the gas-phase reaction Y(iPr-fmd)3 → Y(iPr-fmd)2 + iPr-fmd (iPr-fmd: N,N'-diisopropylformamidinato) was studied in PBE0-D3(BJ), where its Y-N distance to the leaving ligand in the reactant equals 2.355 Å, its total Wiberg-Mayer bond order to the leaving ligand equals 0.85, its Bader charge on the leaving ligand in the reactant equals -0.75 e and its electronic dissociation energy to unrelaxed fragments equals 522 kJ/mol. An O atom (bonded to 3 Ga and 1 Zn; 3.13 Å from the defect) at an O vacancy (charge +2; the missing O was bonded to 2 Ga and 1 Zn; nearest metals Zn at 2.2 Å, Ga at 2.3 Å, Ga at 2.6 Å, Zn at 3.3 Å and Zn at 3.5 Å) in amorphous In-Ga-Zn oxide (In:Ga:Zn = 1:2:1) was studied in LAK on r²SCAN geometries (remark: such values missed their lab check; a learned potential made the glass), where its quadrupole coupling C_Q of ¹⁷O equals 4.83 MHz. The reaction O-[C4H12NSi]* + HfCp(NMe2)3 → O-Hf(C5H5)(NMe2)2* + [C4H12NSi]NMe2 (HfCp(NMe2)3 = (cyclopentadienyl)tris(dimethylamido)hafnium) at a full inhibitor layer of bis(dimethylamino)dimethylsilane (bound by SiMe2(NMe2)2 + H* → SiC4H12N* + C2H7N; 1.7 per nm²), less one molecule per cell, on non-crystalline HfO$_2$ with 6.7 surface OH groups per square nanometer (1.19 nm² cell) was studied in ωB97M-V//r²SCAN+rVV10 (remark: not checked against measurements; from a constrained structure, not a true saddle; one patch of a glass that a learned potential made), where its transition-state energy (relative to the separated reactants) equals 0.42 eV and its activation barrier (from the adsorbed state) equals 2.01 eV. Within DD-PBE0, one added water molecule (whole or as two hydroxyls) in amorphous In-Ga-Zn oxide (In:Ga:Zn = 4:2:3) (at a site beside a void where it rests at charge 0 as two hydroxyls, with O bonded to Zn at 2.00 Å, In at 2.28 Å, In at 2.30 Å, and O bonded to Ga at 1.92 Å, In at 2.25 Å) (remark: a learned potential made the glass; not checked against measurements, and a related check on crystals missed; one site in one model) is found to have an energy as two hydroxyls less that as the whole molecule of -0.92 eV.